* bare ruthenium(0001), reaction C2F3O2* → C2F3O* + O* at a full inhibitor layer of CF3COOH (bound by CF3COOH → C2O2F3* + ½ H2; 6.3 per nm²), supercell area of 1.57 nm²: transition-state theory on optB88-vdW//r2SCAN+rVV10 (remark: r2SCAN+rVV10 missed its lab check on layers' densities and losses; the products may lie far above their lowest places; with estimated vibrations) log10 k_r (reverse reaction, k_r in s⁻¹) at 250 °C 9.0